crystal, symmetry, functional, remark, CoPdSi–RuPdSi mixing energy (P4/nmm endmembers as reference) [meV/atom]
Pd2RuCoSi2, "P-4m2, no. 115", BEEF-vdW, doubtful: it includes the strain energy of another functional's geometry, -11.59
CoRu3Pd4Si4, I-42m, AM05, doubtful: it includes the strain energy of another functional's geometry, 3.377
Pd4RuCo3Si4, "I-42m, no. 121", r²SCAN+rVV10, doubtful: the cell and its end members may not have kept one structure, -11.01